splitting of H2* into 2 H* on Al-terminated Al3Ti(110) with I precoverage of 8.6 per nm², 1.4 nm² cell by harmonic transition-state theory on optB88-vdW//rev-vdW-DF2 (remark: the same calculation in rev-vdW-DF2 missed its lab check on clean surfaces' barriers; the layer has a lower arrangement that the search missed; the surface itself rearranges; counts from the reactant's rearranged layer; the top may be too high, as its layer is in a higher form than the reactant's; the search may have missed a lower arrangement of the layer; may include a further rebuilding of the surface; a lower path may have been missed; DFT didn't follow the whole path) → log10 of the reaction probability per collision from the gas (300 °C, if the layer doesn't block it) -13.5
Ge diffusion along the coincidence interface of Ir(111) with O-terminated α-quartz SiO2(0001), matched at 13:4 surface cells, rotated by 13.9°, SiO2 strained by -0.4% and -0.4% by PBEsol (remark: the same calculation in r2SCAN missed its lab check; an idealized interface; metastable, as the host can rebuild around the defect) → migration barrier of the Ge interstitial or interstitialcy (along [-101]) 1.43 eV, migration barrier of the Ge interstitial or interstitialcy (along [1-21]) 1.43 eV
amorphous ternary oxide containing gallium and zinc in a mole ratio of 1 to 1, Ga atom (bonded to 3 O and 2 H; to 4 O without the defect; 1.87 Å from the defect) at an O vacancy holding two H (charge 0; as two H on metals; the missing O was bonded to 2 Ga and 1 Zn; nearest metals Ga at 1.8 Å, Ga at 1.9 Å, Zn at 2.4 Å, Zn at 2.6 Å and Ga at 3.4 Å) by HSE06 on r2SCAN geometries (remark: such values missed their lab check; a learned potential made the glass; includes a lasting rearrangement of the glass) → quadrupole coupling C_Q of ⁷¹Ga 36.2 MHz
monolayer MgCl2 on monolayer PtS2 in antiparallel AbC AcB stacking, sites lettered from the bottom, anions in capitals, strained to a common lattice by LDA (remark: not checked against measurements) → interlayer spacing between the facing atomic planes 2.926 Å, electrostatic potential step (vacuum above minus below) 249.3 mV, interlayer shear mode of rigid layers 20.9 cm-1, interlayer breathing mode of rigid layers 35.3 cm-1